Calculations on the reaction La-O-H* + Sn(NMe2)4 → La-O-Sn(NMe2)3* + HNMe2 (next cycle's ligand exchange; following O-H* + LaCp3 → O-La(C5H5)2* + CpH and then O-La(C5H5)2* + H2O → O-La(C5H5)(OH)* + CpH and then O-La(C5H5)(OH)* + H2O → O-La(OH)2* + CpH; the grafted La is bonded to two O and two OH of the surface) on α-cristobalite SiO2(101) with 4.9 single silanols per nm² (1.63 nm² cell) with HSE06-D3(BJ)//r2SCAN+rVV10 (remark: r2SCAN+rVV10 missed its lab check on barriers; the reference surface relaxed to a lower form; the starting fragment isn't quite the equation's) yield an E$_{a}$ (from the adsorbed state) of 0.12 eV, a relative energy of the TS (separated reactants = 0) of -1.67 eV, a back-reaction barrier from the surface-bound products of 0.39 eV and an overall ΔE‡ including the desorption step (greatest rise from any state to any that follows it) of 0.78 eV. With HSE06-D3(BJ)//r2SCAN+rVV10 with a CCSD(T) cluster correction, we obtain for the reaction O-H* + InMe3 → O-InMe2* + CH4 (first ligand exchange) on OH/NH-terminated β-Si$_{3}$N$_{4}$(0001) (6.0 and 6.0 nm⁻², respectively) (slab area 1.50 nm² per cell) (remark: r2SCAN+rVV10 missed its lab check on barriers) an E$_{a}$ (from the adsorbed state) of 0.80 eV, a relative energy of the TS (separated reactants = 0) of -0.09 eV, a back-reaction barrier from the surface-bound products of 1.71 eV and an overall ΔE‡ including the desorption step (greatest rise from any state to any that follows it) of 0.80 eV.